{"formula": "ordered Ga0.875Al0.125As", "sg": "F-43m, cubic", "case": "Fe_i defect, an ordered alloy", "xc": "r²SCAN", "distance from the Fe atom to its nearest neighbour, As (charge +2) [Å]": 2.46, "distance from the Fe atom to its nearest neighbour, Ga (charge +1) [Å]": 2.53, "distance from the Fe atom to its nearest neighbour, Ga (charge 0) [Å]": 2.46}